Relaxed structures from a DFT study of a free-standing (101) film of 5 cation layers cut from tetragonal (P42/nmc) HfO2; indexed on a 3.6 × 3.6 × 5.2 Å cell, at +3% biaxial strain, bare

They can include metastable forms, forms that only their symmetry keeps from distorting, and reference structures, such as a clean host or a free molecule. Many lattices were held, and may come from another functional. Learned potentials proposed many of the starting structures, and made any amorphous part.

A film (20 Hf and 40 O atoms), relaxed in r2SCAN+rVV10:
60
Lattice="7.3445 0 0 3.6722 6.4576 0 0 0 27.2" pbc="T T F"
O 9.09 3.966 7.013
O 4.333 6.218 6.978
O 3.712 0.328 7.086
O 5.571 3.611 7.47
Hf 3.529 4.602 7.785
Hf 7.431 4.794 7.818
Hf 1.824 1.056 8.026
Hf 5.24 1.56 8.039
O 7.296 1.809 8.522
O 3.426 2.461 8.499
O 9.262 5.998 8.628
O 5.99 5.884 9.026
O 7.848 4.153 9.709
O 3.721 4.645 9.833
O 5.282 1.685 10.103
O 1.826 1.597 10.336
Hf 7.219 2.426 10.583
Hf 3.548 2.757 10.699
Hf 9.142 5.677 10.692
Hf 5.34 5.853 10.939
O 7.171 0.284 11.307
O 7.345 6.231 11.411
O 5.522 3.886 11.503
O 9.464 3.921 11.699
O 3.876 2.197 12.642
O 7.298 2.439 12.672
O 5.403 6.238 13.035
O 9.252 6.017 13.178
Hf 3.725 0.36 13.482
Hf 7.301 0.634 13.622
Hf 5.537 3.537 13.578
Hf 9.111 3.81 13.719
O 7.257 4.611 14.026
O 3.762 4.385 14.166
O 5.544 1.733 14.529
O 1.624 1.971 14.555
O 3.377 0.25 15.502
O 7.32 0.283 15.696
O 9.165 4.394 15.79
O 5.666 3.887 15.895
Hf 3.825 4.774 16.261
Hf 1.945 1.411 16.501
Hf 7.368 4.951 16.508
Hf 5.618 1.745 16.618
O 3.667 2.572 16.865
O 7.556 2.485 17.095
O 5.447 5.982 17.367
O 4.992 0.016 17.491
O 3.178 4.743 18.175
O 7.251 4.629 18.572
O 2.067 1.709 18.7
O 5.543 2.361 18.678
Hf 7.598 2.609 19.16
Hf 3.67 3.113 19.174
Hf 9.078 5.831 19.382
Hf 5.635 6.026 19.415
O 7.269 0.559 19.73
O 9.127 3.84 20.114
O 3.747 0.206 20.185
O 4.835 4.408 20.222

A film (20 Hf and 40 O atoms), relaxed in r2SCAN+rVV10:
60
Lattice="7.3445 0 0 3.6722 6.4576 0 0 0 27.4" pbc="T T F"
O 4.255 6.357 7.016
O 9.133 4.172 7.211
O 3.727 0.217 7.408
O 5.49 3.624 7.456
Hf 7.306 4.634 7.901
Hf 3.57 4.746 8
Hf 1.798 1.049 8.132
Hf 5.289 1.601 8.189
O 7.351 2.138 8.535
O 3.419 2.457 8.585
O 9.593 6.2 8.926
O 5.648 5.741 9.055
O 7.801 4.353 9.808
O 3.665 4.52 10.149
O 5.361 1.939 10.209
O 1.759 1.545 10.333
Hf 3.462 2.597 10.785
Hf 7.278 2.6 10.751
Hf 9.178 5.651 10.876
Hf 5.343 5.858 11.048
O 3.677 0.048 11.382
O 7.2 0.306 11.467
O 5.798 3.996 11.69
O 9.203 3.756 11.761
O 3.834 2.296 12.768
O 7.309 2.423 12.86
O 9.205 5.961 13.157
O 5.456 6.208 13.176
Hf 3.75 0.424 13.577
Hf 7.283 0.571 13.699
Hf 5.565 3.571 13.704
Hf 9.101 3.715 13.824
O 3.719 4.396 14.226
O 7.315 4.636 14.243
O 5.528 1.717 14.54
O 1.648 1.849 14.64
O 3.632 0.385 15.638
O 7.043 0.147 15.714
O 5.646 3.834 15.935
O 9.169 4.098 16.017
Hf 3.83 4.742 16.354
Hf 7.339 4.948 16.525
Hf 2.036 1.543 16.618
Hf 5.568 1.545 16.65
O 3.74 2.596 17.067
O 7.484 2.204 17.194
O 5.504 6.078 17.254
O 8.71 6.25 17.592
O 3.518 4.857 18.346
O 6.925 4.401 18.476
O 2.08 1.684 18.817
O 5.492 2.006 18.865
Hf 7.555 2.541 19.213
Hf 3.7 3.092 19.268
Hf 5.602 5.854 19.402
Hf 9.208 5.964 19.499
O 7.352 0.517 19.944
O 9.116 3.924 19.995
O 7.382 6.427 20.191
O 4.916 4.243 20.384
